We ran DFT (r2SCAN) on BaSn2Ge2 (I4/mmm, No. 139) and found that its mean density of states in a window of roughly ±0.4 eV centred on E_F is 0.354 states/eV per atom.